| crystal | space group | system | method | remark | result |
|---|---|---|---|---|---|
| neutral Zr atom interacting with a neutral Tc atom in vacuum | - | lowest state identified, atoms colliding head-on, vs. initial relative kinetic energy | scalar-relativistic ωB97M-V | not checked against measurements | turning-point distance for a collision energy of 1000 eV 0.665 angstrom; turning-point distance for a collision energy of 3000 eV 0.4727 angstrom |
| InCu$_2$La$_2$ | P4/mbm | r2SCAN-optimized geometry | HSE06 + Boltzmann transport with a constant mean free path | not checked against measurements | [ρ(B) − ρ(0)]/ρ(0) (orbital, B ⊥ J, mean of three axes, Bλ = 100 T nm) 3.1 %; [ρ(B) − ρ(0)]/ρ(0) (orbital, B ⊥ J, mean of three axes, Bλ = 1000 T nm) 57 %; longitudinal orbital MR ratio [ρ(B) − ρ(0)]/ρ(0) at Bℓ = 100 T nm, three-axis mean 1.2 %; longitudinal orbital MR ratio [ρ(B) − ρ(0)]/ρ(0) at Bℓ = 1000 T nm, three-axis mean 24 % |
| the gas-phase reaction CoCp(CO) + SiF(OH)(OSiH3)2 → CoH(OSiF(OSiH3)2)Cp(CO) | - | second reactant: a molecular model of a silanol beside a fluoride; surface modeled: silica | ωB97X-D3(BJ) | - | activation entropy ΔS‡ at 298 K and 1 bar (triplet pathway, relative to isolated reactants) -198.8 J/(mol K); zero-point correction to the triplet barrier height measured from the separated reactants -8.9 kJ/mol |
| free-standing wurtzite (P6_3mc) GaN(10-10) slab with 8 cation layers | - | uncovered surfaces | r2SCAN on r2SCAN+rVV10 geometries | not checked against measurements | surface energy per unit area (mean of both faces) 1.88 J/m²; formation energy E$_f$ with respect to bulk wurtzite (P63mc) 241.8 meV per cation; vacuum-level difference ΔE$_{vac}$ between the two sides (absolute value) 0.00 eV |